Computed values

Task: estimate the r2SCAN+rVV10 result for amorphous In71Ge29 oxide (remark: a learned potential made the glass).
Answer: ion-clamped dielectric constant 4.09 and ε_static 15.3

Q: What does DFT-HSE06 give for germanium substituting for silicon in non-crystalline Zr₁₆.₆₇Si₁₆.₆₇O₆₆.₆₇ (remark: this method missed its lab check; a learned potential made the glass; only 3 of 6 sites gave a value)?
A: The standard deviation over sites of the vertical charge transition level above the VBM, charge +1 to 0 is 0.36 eV.